| Crystal | Case | Functional | Remark | Core-level Y 3d5/2 binding energy (from the vacuum level of the adsorbate-free surface, calibrated to one measured line) [eV] |
|---|---|---|---|---|
| hydroxyl-terminated bixbyite Y$_2$O$_3$(111) with 3.1 bridging OH groups per square nanometer | surface Y atom (bonded to 5 O, and to S of the adsorbate; 1.5 Å below the adsorbate-free surface's top heavy atom) beside reacted EtSH (split into C2H5S (on Y) and H (on O)), surface coverage 0.52 nm⁻² | PBEsol ΔSCF on r²SCAN+rVV10 geometries | its lab check passed, but had no case like this; its calibration, in a metal, may not carry over; other products may be lower; less sure for a transition metal in a compound | 160.12 |